Simulation summary

Compound & Space group & Method & Highest polar LO phonon frequency [cm⁻¹] \\
\hline
TiFeRuSi & F-43m & r2SCAN meta-GGA & 407 \\
NaBrO3 & P213 & r2SCAN meta-GGA & 844 \\
Sb$_{3}$AsSe$_{6}$ & P2$_{1}$/m & r2SCAN and r2SCAN+rVV10 & 252 \\
Ba2Nb2O7 & C2/m & r2SCAN meta-GGA & 904 \\
SrBiO3 & R3 & r2SCAN meta-GGA & 578 \\
TiNbSbO6 & P-1 & r2SCAN meta-GGA & 896 \\
BiMnO$_{5}$As & P$\bar{1}$ & r2SCAN+U and HSE06 & 870 \\
TiSc$_{2}$O$_{5}$ & Pnma & r2SCAN meta-GGA & 888 \\